First-principles data

rev-vdW-DF2 predicts that a single Mg dopant replacing a host atom 4.6 Å under the W(100) surface (remark: this method missed its lab check on pure metals) has a substitution energy of Mg for W relative to bulk Mg and bulk W of 1.65 eV.

RPBE on rescaled rev-vdW-DF2 geometries predicts that Cl substituting for one Al atom in the outermost atomic layer of Al-terminated RuAl(100) (remark: the same calculation in rev-vdW-DF2 missed its lab check on pure metals; metastable, as the impurity lies over 1 eV lower away from the site) has a formation energy of substitutional Cl on the Al site relative to HCl(g) − 1/2 H$_{2}$(g) and Al(s) of 2.70 eV and an impurity segregation energy, E(this site) − E(same site type 5.8 Å deep) of -2.73 eV.

BEEF-vdW on rescaled rev-vdW-DF2 geometries gives the tetragonal MoSi$_{2}$(110) surface (Mo/Si-terminated) containing one Br-on-Si point defect at a depth of 4.5 Å (remark: the same calculation in rev-vdW-DF2 missed its lab check on pure metals) a formation energy of substitutional Br on the Si site relative to HBr(g) − 1/2 H$_{2}$(g) and Si(s) of 4.40 eV.

r2SCAN+rVV10 on rescaled rev-vdW-DF2 geometries predicts that Hf in place of one Ti atom 2.2 Å below the Ti(0001) surface (remark: the same calculation in rev-vdW-DF2 missed its lab check on pure metals; magnetic, but relaxed without spin) has a substitution energy of Hf for Ti relative to bulk Hf and bulk Ti of 0.19 eV.

rev-vdW-DF2 predicts that Si in place of one N atom 0.8 Å below the N-terminated ε-TaN(10-11) surface (optimized geometry has Si off its nominal site) (remark: this method missed its lab check on pure metals) has a substitution energy (Si taken from solid Si, N returned to gaseous NH3 minus 3/2 H2) of 1.53 eV and an impurity segregation energy, E(this site) − E(same site type 4.8 Å deep) of -4.23 eV.

BEEF-vdW on rescaled rev-vdW-DF2 geometries predicts that the (112) slab of tetragonal WSi$_{2}$ with one Ta atom substituted at the W site 3.1 Å below its Si-terminated surface (remark: the same calculation in rev-vdW-DF2 missed its lab check on pure metals) has a substitution energy of Ta for W relative to bulk Ta and bulk W of -0.08 eV and an impurity segregation energy, E(this site) − E(same site type 5.1 Å deep) of -0.02 eV.

rev-vdW-DF2 gives a single Mg-for-Co substitution 0.2 Å under the mixed Al–Co termination of CoAl(110) (optimized geometry has Mg off its nominal site) (remark: this method missed its lab check on pure metals) a Mg_Co defect formation energy (μ_Mg from solid Mg, μ_Co from ferromagnetic bulk Co) of -0.12 eV and an impurity segregation energy, E(this site) − E(same site type 4.1 Å deep) of -2.53 eV.

r2SCAN+rVV10 on rescaled rev-vdW-DF2 geometries predicts that Br in place of one Cu atom 1.8 Å below the Cu(100) surface (remark: the same calculation in rev-vdW-DF2 missed its lab check on pure metals; metastable, as the impurity lies over 1 eV lower away from the site) has a formation energy of substitutional Br on the Cu site relative to HBr(g) − 1/2 H$_{2}$(g) and Cu(s) of 2.58 eV and an impurity segregation energy, E(this site) − E(same site type 5.4 Å deep) of 0.11 eV.